{"compound": "VRe3", "space_group": "Ama2", "system": "no spin", "method": "DFT-PBE", "volume [Å³/atom]": 14.7}